When ReBe2 (Fd-3m) is calculated with r2SCAN, the cell volume per atom is 9.7 Å^3/atom.
When Cr2CoH5 (I4mm) is calculated with r2SCAN, the cell volume per atom is 7.2 Å^3/atom.
We ran PBE on the niobium ruthenium tin boride Nb₂Ru₅SnB₂ (P4/mbm) and found that its cell volume per atom is 13.6 Å^3/atom.
We ran r2SCAN on intermetallic ScMnGa (P4/nmm) and found that its cell volume per atom is 18.0 Å^3/atom.
We ran r2SCAN on ThMgCo4 (P63mc) and found that its cell volume per atom is 15.2 Å^3/atom.
We ran r2SCAN+rVV10 on the rhenium manganese hydride ReMn₃H₆ (R-3m) and found that its cell volume per atom is 8.0 Å^3/atom.
We ran r2SCAN on the potassium calcium gold phosphide KCaAu₂P₂ (P-3m1) and found that its cell volume per atom is 23.1 Å^3/atom.
We ran r2SCAN on the hafnium nickel osmium boride Hf₃Ni₂Os₃B₂ (Pmma) and found that its cell volume per atom is 13.4 Å^3/atom.